Computed values

crystal; symmetry; system; method; remark; result
hydroxylated anatase TiO2 (001) (4.7 terminal OH nm⁻²) loaded with 1.6 HF nm⁻²; -; 1.28 nm² cell; HSE06//r²SCAN+rVV10; a rebuilt layer, which a real surface needn't reach; "E_VBM − E_vac for the upper half of the slab -8.40 eV; CBM of the slab's upper half vs. vacuum -4.45 eV"
bare monoclinic WO3(001); -; ordered monolayer of the thiol C11H22S (R-SH → RS* + H*, R = undec-10-enyl, H* on a surface anion); optB88-vdW on rev-vdW-DF2 geometries; "not checked against measurements; a small difference, which magnifies errors; at one density or more, protons moved, so the layer isn't quite the equation's product"; grafting energy per additional molecule between grafting densities of 1.84 and 3.69 nm⁻² (negative = favourable) -2.2 eV
NH2* → NH* + H* on the Ni/Si-terminated NiSi(010) surface (lattice parameters b < a < c); -; -; optB88-vdW//rev-vdW-DF2; the same calculation in rev-vdW-DF2 missed its lab check; activation energy from the adsorbed reactant 1.09 eV
InGaZnO4 (amorphous, 6.9 surface OH per nm²); -; "surface O atom (bonded to 2 Ga and Zn, and to In of the adsorbate; 0.5 Å below the adsorbate-free surface's top heavy atom) beside the adsorbed product of the step O-H* + In(acac)3 → O-In(acac)2* + Hacac, coverage 0.86 per nm²"; r²SCAN on r²SCAN+rVV10 geometries; "one small patch, and a learned potential made the glass; the surface is metastable, as it has a lower form; the product may have lower forms"; "Bader effective charge of oxygen in the ground state -1.29 e; Bader charge on core-ionised O, counting the hole's positive charge -0.80 e"
tungstenite (tungsten disulfide); P6_3/mmc; Bi replacing W (Bi(W)), with the pure elements as reservoirs; DFT-HSE06; "a lower state may be missing; a hybrid suits this metal reservoir poorly; not checked against measurements"; charge-state 0 formation energy (EF at the VB maximum) 6.76 eV
bare monoclinic ZrO2(-111); -; "surface Zr atom (bonded to 6 O, and to N of the adsorbate; 0.9 Å below the adsorbate-free surface's top heavy atom; one of 2 alike) beside intact adsorbed Hf(NMe2)4, coverage 0.75 per nm²"; r²SCAN+rVV10; -; "length of the shortest zirconium–oxygen bond 2.07 angstrom; maximum Zr–O bond length 2.39 angstrom; surface–adsorbate Zr–N bond length 2.31 angstrom"
bond-breaking step RhCl(CO)2* → Rh(CO)2* + Cl* on hydrogen-precovered rhodium (111), 6.0 H nm⁻²; -; 1.01 nm² cell; harmonic transition-state theory on r²SCAN+rVV10//rev-vdW-DF2; "the same calculation in rev-vdW-DF2 missed its lab check on clean surfaces' barriers; the slab's lower magnetic state isn't used; may be too fast, as any rise to the separated fragments isn't counted"; "log10(k1/s⁻¹), forward step, T = 200 °C 12.5; log10(k1/s⁻¹), forward step, T = 300 °C 12.4; log10(k1/s⁻¹), forward step, T = 400 °C 12.4; log10 of the reactive uptake coefficient at 300 °C, excluding site blocking by the layer 0.0"
NiCl2(10-14) slab; -; reaction Ni* + Cl* + H2(g) → NiH* + HCl(g) at a top Ni atom (originally bonded to 5 Cl), 1.44 nm² cell; ωB97M-V//r²SCAN+rVV10; "not checked against measurements; a state may be metastable"; reaction energy of the ligand's uptake 1.81 eV